DFT results

AlCdBr4 [P-3]
functional: r2SCAN+rVV10
highest vibration at Γ, without the longitudinal shift: 440 cm⁻¹
strongest Raman line between 120 and 400 cm⁻¹: 121 cm⁻¹
scattering efficiency of the strongest Raman line between 120 and 400 cm⁻¹: 263.6 10⁻⁹ per cm and steradian
scattering efficiency of all the Raman lines between 120 and 400 cm⁻¹, longitudinal ones aside: 457.9 10⁻⁹ per cm and steradian
share of the strongest Raman line between 120 and 400 cm⁻¹ in the spectrum's area: 26 %

HgTaO3 [C2/m]
functional: hybrid DFT (HSE06)
volume: 17.9 Å³/atom

Ba2GaTaO6 [Fm-3m], temperature: 300
functional: Boltzmann equation in PET-MAD, on a structure that the potential relaxed and DFT didn't
share of the lattice thermal conductivity that is tunnelling between modes at 300 K by the Boltzmann equation in a learned potential: 4 %
share of the heat-carrying phonons' scattering that is by four-phonon collisions at 300 K by the Boltzmann equation in a learned potential: 5 %
free path beyond which half of the heat is carried at 300 K by the Boltzmann equation in a learned potential: 30.7 nm
lattice thermal conductivity along a at 300 K by the Boltzmann equation in a learned potential: 9.61 W/(m K)
lattice thermal conductivity along b at 300 K by the Boltzmann equation in a learned potential: 9.61 W/(m K)
lattice thermal conductivity along c at 300 K by the Boltzmann equation in a learned potential: 9.61 W/(m K)

RuNi2Y4I2 [P-3m1]
functional: r2SCAN+rVV10
energy of formation: -0.70 eV/atom

Al3InAs4 [P-43m]
functional: r2SCAN+rVV10
density: 4.30 g/cm³
energy above competing phases: 10 meV/atom
cohesive energy: 3.80 eV/atom

Bi3PbPt3Cs [R-3m]
functional: a learned potential, which relaxed it where DFT didn't
volume, as a learned potential alone relaxes it: 31.89 Å³ per atom
formation energy, as a learned potential alone relaxes it: -0.168 eV per atom
energy above rivals, as a learned potential alone relaxes it: 81 meV per atom

BaSiN2 [C2/c]
functional: DFT (r2SCAN)
static permittivity: 29.2

Ag4MgCa [Cmmm]
functional: phonons alone in PBEsol, at 300 K
mean free path of electrons at 300 K: 15.6 nm